Calculated properties

Within r²SCAN+rVV10, a gain peak (mostly the umbrella of CH3 bonded to Si; the higher in wavenumber of 2 such) in the infrared difference spectrum (after less before, reacting groups only, field normal to the surface, 20 cm-1 line width) of the step SiMe3(NMe2) → SiMe3* + NMe2* on bare InP(110) (1.5 nm² cell) (remark: the product may have lower forms) is found to have a harmonic vibrational wavenumber ν̃ of 1258 cm⁻¹. The band of the O-H stretch of hydrogen-bonded OH bonded to two Hf (the lower in wavenumber of 2 such; one mode per cell) at the reacting site after the step O-H* + MoF6 → O-MoF5* + HF on hydroxylated monoclinic HfO₂(1̄11) slab carrying 2.3 bridging and 2.3 terminal OH groups per square nanometer (simulation cell of 1.3 nm²) was studied in rev-vdW-DF2 (remark: such values missed their lab check in r2SCAN+rVV10; other bonds also changed, which the equation doesn't show; the product may have lower forms), where its harmonic vibrational wavenumber ν̃ equals 3005 cm⁻¹.